Simulation summary

| compound | space group | theory | result |
|---|---|---|---|
| monoclinic Rb2KInBr6 | P2_1/c | r2SCAN+rVV10 | mean atoms-in-molecules (AIM) basin volume for Rb 29.4 Å^3; mean atoms-in-molecules (AIM) basin volume for K 20.8 Å^3; mean atoms-in-molecules (AIM) basin volume for In 15.1 Å^3; mean atoms-in-molecules (AIM) basin volume for Br 42.2 Å^3 |
| triclinic Ra2CuMn(P2O7)2 | P1 | r2SCAN+U | mean atoms-in-molecules (AIM) basin volume for Ra 27.2 Å^3; mean atoms-in-molecules (AIM) basin volume for Cu 10.6 Å^3; mean atoms-in-molecules (AIM) basin volume for Mn 11.3 Å^3; mean atoms-in-molecules (AIM) basin volume for P 2.8 Å^3; mean atoms-in-molecules (AIM) basin volume for O 15.4 Å^3 |
| YAg2Al | Fm-3m | r2SCAN | mean atoms-in-molecules (AIM) basin volume for Y 14.9 Å^3; mean atoms-in-molecules (AIM) basin volume for Ag 23.4 Å^3; mean atoms-in-molecules (AIM) basin volume for Al 17.0 Å^3 |
| monoclinic Rb2In2Sb3 | P2_1/c | r2SCAN+rVV10 | mean atoms-in-molecules (AIM) basin volume for Rb 31.1 Å^3; mean atoms-in-molecules (AIM) basin volume for In 26.3 Å^3; mean atoms-in-molecules (AIM) basin volume for Sb 47.0 Å^3 |
| Tb8CoGa3 | P63mc | r2SCAN | mean atoms-in-molecules (AIM) basin volume for Tb 21.2 Å^3; mean atoms-in-molecules (AIM) basin volume for Co 29.0 Å^3; mean atoms-in-molecules (AIM) basin volume for Ga 34.2 Å^3 |
| Pb5Bi2Te8 | P-3m1 | r2SCAN+rVV10 | mean atoms-in-molecules (AIM) basin volume for Pb 27.4 Å^3; mean atoms-in-molecules (AIM) basin volume for Bi 28.0 Å^3; mean atoms-in-molecules (AIM) basin volume for Te 40.4 Å^3 |
| triclinic BaCo2(P2O7)2 | P-1 | r2SCAN+U | mean atoms-in-molecules (AIM) basin volume for Ba 25.0 Å^3; mean atoms-in-molecules (AIM) basin volume for Co 7.5 Å^3; mean atoms-in-molecules (AIM) basin volume for P 2.8 Å^3; mean atoms-in-molecules (AIM) basin volume for O 15.1 Å^3 |
| orthorhombic AgFe(SeO3)2 | Pna2_1 | r2SCAN+U | mean atoms-in-molecules (AIM) basin volume for Ag 18.6 Å^3; mean atoms-in-molecules (AIM) basin volume for Fe 7.6 Å^3; mean atoms-in-molecules (AIM) basin volume for Se 14.1 Å^3; mean atoms-in-molecules (AIM) basin volume for O 14.5 Å^3 |